At the DFT-PBEsol level, ScPd5Zn4(110) (space group P4/mmm, tetragonal) (4.5-Å-thick slab) shows a work function of 4.32 eV.

At the DFT-PBEsol level, KNaSmTaO5(100) (space group P4/nmm, tetragonal) (5.7-Å-thick slab) shows a work function of 3.64 eV.

At the WC level, the (10-10) surface of PdNiCu2 (space group R-3m) (4.5 Å film) (remark: doubtful) shows a work function of 4.83 eV.

According to vdW-DF-cx, Ir2Ni(101) (space group I4/mmm, tetragonal) (10.4-Å-thick slab) has a work function of 4.85 eV.

At the r²SCAN+SOC level, Ir2Rh(0001) (space group P-3m1, trigonal) (19.8-Å-thick slab) shows a work function of 5.52 eV.

According to DFT-r2SCAN, Ir2PtNiAl4(110) (space group P4mm, tetragonal) (6.2-Å-thick slab) has a work function of 5.01 eV.

At the DFT-PBEsol level, Co2PdNi(11-20) (space group P-6m2, hexagonal) (3.8-Å-thick slab) shows a work function of 4.65 eV.

According to DFT-PBEsol, the (100) surface of NbAs2 (space group C2/m) (16.3 Å film) has a work function of 4.71 eV.

According to DFT-HSE06, the (0001) surface of TiMo4 (space group R-3m) (18.1 Å film) has a work function of 3.97 eV.

At the DFT-PBEsol level, a (100)-oriented film of HfNb2Si2 (around 10 Å in thickness, indices relative to the ordered structure's axes, outermost Nb exchanged for Ta) shows a work function of 4.41 eV.

According to DFT (LDA), a two-dimensional crystal of MgPt3O8 (space group R-3m, rhombohedral) (1 monolayer) has a work function of 7.48 eV.

According to HISS, ordered Hf0.5Zr2.5In2(110) (space group P4/mmm, tetragonal) (4.4-Å-thick slab) has a work function of 4.03 eV.

According to DFT-PBEsol, Zr2CoGe2(010) (space group C2/m, monoclinic) (3.9-Å-thick slab) has a work function of 4.36 eV.

At the r²SCAN+rVV10 level, a neutral manganese vacancy in a sheet of CrMnSe4 (supercell of 36 atoms) shows a work function of 5.87 eV.

At the EV93 level, Sc2RuBi(110) (space group P4/mmm, tetragonal) (6.9-Å-thick slab) shows a work function of 3.35 eV.

At the DFT-HSE06 level, Pt4Pd5Ge4(101) (space group I4/m, tetragonal) (3.7-Å-thick slab) shows a work function of 4.70 eV.

According to DFT-HSE06, the (100) surface of WIr3 (space group Pmmn) (8.7 Å film) has a work function of 5.47 eV.

At the DFT-PBEsol level, a (001)-oriented film of YPt4Ge (~14 Å thick, indexed on the ordered crystal's axes) shows a work function of 3.88 eV.

According to DFT-HSE06, Sc4C2F(11-20) (space group R-3m, rhombohedral) (6.6-Å-thick slab) has a work function of 3.08 eV.

According to DFT-HSE06, the (10-10) surface of NiCu2Zn3 (space group P-3m1) (10.6 Å film) has a work function of 4.30 eV.

According to DFT-PBEsol, Hf4NiAl(101) (space group P4/mcc, tetragonal) (6.1-Å-thick slab) has a work function of 3.88 eV.

At the r²SCAN+rVV10 level, Ti4NiGaN2(11-20) (space group P-6m2, hexagonal) (7.4-Å-thick slab) shows a work function of 3.31 eV.

At the DFT-HSE06 level, a (100)-oriented film of LaPdAuGe2 (around 9 Å in thickness, indices relative to the ordered structure's axes, outermost Au exchanged for Cd) shows a work function of 4.16 eV.

At the DFT (LDA) level, Nb6WPt(100) (space group I4/mmm, tetragonal) (11.4-Å-thick slab) shows a work function of 4.21 eV.

According to DFT-r2SCAN, a (100)-oriented film of Mg2Ag2In (~8 Å thick, indexed on the ordered crystal's axes) has a work function of 3.87 eV.

At the DFT-PBEsol level, CuNiO2(100) (space group C2/m, monoclinic) (12.1-Å-thick slab) shows a work function of 4.82 eV.

At the DFT-HSE06 level, the (110) surface of TaRu5Si4 (space group P4/mmm) (4.1 Å film) shows a work function of 4.71 eV.

At the DFT-PBEsol level, MnFe2Ni3(101) (space group P4/mmm, tetragonal) (7.2-Å-thick slab) (remark: doubtful) shows a work function of 4.43 eV.

At the TASK level, Pt5Al(10-10) (space group P-62m, hexagonal) (4.1-Å-thick slab) shows a work function of 5.07 eV.

According to r²SCAN+SOC, CuInGa3(010) (space group P21/m, monoclinic) (7.8-Å-thick slab) has a work function of 4.33 eV.

According to DFT-HSE06, Mg2AuAg(110) (space group Fm-3m, cubic) (13.9-Å-thick slab) has a work function of 4.10 eV.

According to DFT-PBEsol, the (010) surface of TiMoAl2 (space group Imm2) (12.6 Å film) has a work function of 4.39 eV.